Calculated properties

Task: estimate the r2SCAN on PBEsol geometries result for Ru randomly substituted for Zr in zirconium(III) nitride [Fm-3m, No. 225] (2.9 per 100 lattice sites, or 6% of the Zr sites).
Answer: approximate Zr share of the projected DOS at the Fermi level 75 %, approximate N share of the projected DOS at the Fermi level 17 % and approximate Ru share of the projected DOS at the Fermi level 8 %

Task: estimate the r2SCAN on PBEsol geometries result for Ge randomly substituted for Ir in iridium [Fm-3m, No. 225] (2.9 per 100 lattice sites).
Answer: approximate Ir share of the projected DOS at the Fermi level 100 % and approximate Ge share of the projected DOS at the Fermi level 0.0 %